Computed values

The neutral point defect V_Ru (next to 1 Ag, 7 Al, 2 Co and 4 Ru) in Ru3CoAgAl5 in Cm (30-atom supercell, elemental reference states) was studied in PBEsol, where its E_f equals 1.9 eV.
The neutral point defect V_O (site 1 of 3) in InWO4F in C2/m (42-atom supercell, elemental reference states) was studied in r²SCAN, where its E_f equals 4.7 eV.
The neutral point defect V_Cd (site 6 of 6) in CdS in P1 (supercell size: 36 atoms, chemical potential limit: Cd-rich) was studied in PET-OMAD-S (machine-learned potential), where its E_f equals 3.9 eV.
Within r2SCAN+D3(BJ), the neutral point defect Se_i in Pt2SSe2Te in Pm (24-atom supercell, elemental reference states) is found to have an E_f of 2.2 eV.
The neutral point defect V_Ga (site 2 of 4) in Ga4Se3S in Pmc21 (32-atom supercell, elemental reference states) was studied in LDA (remark: doubtful: it includes the strain energy of another functional's geometry), where its E_f equals 2.4 eV.
A neutral Pd-on-Sr antisite in SrPdIn in P31m (27-atom cell, from the pure elements) was studied in PBEsol (remark: doubtful), where its E_f equals 1.6 eV.
A neutral Au vacancy (site 4 of 5) in Au12AgZn3 in P4/mmm (32-atom cell, from the pure elements) was studied in BEEF-vdW (remark: doubtful: it includes the strain energy of another functional's geometry), where its E_f equals 0.1 eV.
The neutral point defect C_Si (site 5 of 5) in Si5C3 in P3m1 (supercell size: 32 atoms, chemical potential limit: Si-rich) was studied in PBEsol, where its E_f equals 3.0 eV.
Within SG4, the neutral point defect V_Te in a sheet of TeSe2 (supercell size: 36 atoms, chemical potential limit: Se-rich) (remark: doubtful: it includes the strain energy of another functional's geometry) is found to have an E_f of 3.6 eV.
The neutral point defect V_Ag (site 3 of 3) in Sr2Ag4ZnSn3 in P-4m2 (30-atom supercell, elemental reference states) was studied in PBEsol, where its E_f equals 0.4 eV.
Within PBEsol, the neutral point defect V_N (site 6 of 8) in Ti3Mo4RuN8 in Cm (32-atom supercell, elemental reference states) is found to have an E_f of 1.1 eV.
A neutral Fe vacancy in FeAl2 in Fd-3m (24-atom cell, Al-rich) was studied in MACE-MPA-0 (machine-learned potential), where its E_f equals 0.1 eV.
The neutral point defect In_Co in LaCoIn5 in P4/mmm (28-atom supercell, elemental reference states) was studied in OFR2 (remark: doubtful: it includes the strain energy of another functional's geometry), where its E_f equals 0.6 eV.
The neutral point defect Mo_Mn in V2MoMn in P4/mmm (32-atom supercell, elemental reference states) was studied in r²SCAN, where its E_f equals 0.0 eV.
A neutral La vacancy in LiLa2RuO6 in P21/c (40-atom cell, from the pure elements) was studied in BEEF-vdW (remark: not the ground state; doubtful: it includes the strain energy of another functional's geometry), where its E_f equals 10.2 eV.
The neutral point defect Te_Se (site 3 of 3) in Hf5S5Se3Te2 in Cm (30-atom supercell, elemental reference states) was studied in HSE06+D3(BJ) (remark: doubtful: it includes the strain energy of another functional's geometry), where its E_f equals 0.8 eV.
A neutral Sc vacancy in YScAlInN4 in P2/m (32-atom cell, from the pure elements) was studied in r²SCAN, where its E_f equals 9.1 eV.
Within r²SCAN, a neutral Zn vacancy in Mg3Cd2ZnS6 in P3m1 (48-atom cell, from the pure elements) is found to have an E_f of 4.7 eV.
A neutral Ge-on-Hf antisite in HfRhGe in P31m (27-atom cell, from the pure elements) was studied in HSE06 (remark: doubtful: it includes the strain energy of another functional's geometry), where its E_f equals 2.9 eV.
The neutral point defect S_Ge in Sn2GeS3Se3 in P3m1 (36-atom supercell, elemental reference states) was studied in optB88-vdW, where its E_f equals 1.3 eV.
Within MACE-MPA-0 (machine-learned potential), the neutral point defect V_Si in Ca3CuIn3Si2 in P31m (27-atom supercell, elemental reference states) is found to have an E_f of 0.5 eV.
Within r²SCAN, the neutral point defect Zn_As in CsZnAs in P63/mmc (24-atom supercell, elemental reference states) is found to have an E_f of 2.7 eV.
The neutral point defect V_Te in Cu3SiTe4 in I-42m (32-atom supercell, elemental reference states) was studied in PBEsol, where its E_f equals 2.4 eV.
Within optB86b-vdW, a neutral Hf vacancy (site 2 of 2) in Hf4InTe8 in R-3m (26-atom cell, from the pure elements) (remark: doubtful: it includes the strain energy of another functional's geometry) is found to have an E_f of 3.7 eV.
Within PET-OMat-S+D3(BJ) (machine-learned potential), the neutral point defect Zn_i in Cd2Zn6S5Se3 in P3m1 (48-atom supercell, elemental reference states) (remark: doubtful: the cells may differ in a second way, such as a distortion that only some of them made, so their differences needn't come from the stated change) is found to have an E_f of 1.9 eV.
Within GAM, the neutral point defect V_Nb in BaSnNb2O8 in P-1 (36-atom supercell, elemental reference states) (remark: doubtful: it includes the strain energy of another functional's geometry) is found to have an E_f of 11.7 eV.
The neutral point defect V_Al in Ca5Zn2Al in Fmmm (32-atom supercell, elemental reference states) was studied in PET-OMat-S (machine-learned potential), where its E_f equals 1.0 eV.
A neutral Al vacancy in YSc2AlN4 in R-3m (32-atom cell, from the pure elements) was studied in r²SCAN, where its E_f equals 8.2 eV.
Within LDA, a neutral Te vacancy (site 4 of 4) in AuGaTe2 in P1 (32-atom cell, from the pure elements) (remark: doubtful: it includes the strain energy of another functional's geometry) is found to have an E_f of 1.5 eV.
A neutral C-on-Si antisite (site 5 of 7) in TiSi7C8 in Cm (64-atom cell, from the pure elements) was studied in PET-OMat-S (machine-learned potential) (remark: doubtful: the cell isn't fully relaxed), where its E_f equals 3.6 eV.
Within LDA, a neutral Cs vacancy in CsCuCdSe2 in C2/m (30-atom cell, from the pure elements) (remark: doubtful: it includes the strain energy of another functional's geometry) is found to have an E_f of 3.1 eV.
The neutral point defect V_Sn in CaCuSn in P31m (27-atom supercell, elemental reference states) was studied in HSE06 (remark: doubtful: it includes the strain energy of another functional's geometry), where its E_f equals 1.7 eV.